Simulation summary

When NaCrSi2O6 [C2/c] is calculated with r2SCAN+SOC, the MAE density is 0.051 MJ/m³ and the E_MAE is 0.034 meV per magnetic atom.

When Ni2Pd5Pt2 [C2/m, #12] is calculated with r2SCAN+SOC, the MAE density is 1.42 MJ/m³, the E_MAE is 0.57 meV per magnetic atom, the magnetic anisotropy field HK is 9.0 T, the dimensionless magnetic hardness (κ) is 3.38 and the theoretical (BH)_max is 31 kJ/m³.

We ran r2SCAN+SOC on Mn2FeAl [Imm2, #44] and found that its MAE density is 0.32 MJ/m³ and its E_MAE is 0.034 meV per magnetic atom.

We ran r2SCAN+SOC on Mn2Al4Si5O18 [Cccm, #66] and found that its MAE density is 0.0016 MJ/m³ and its E_MAE is 0.0020 meV per magnetic atom.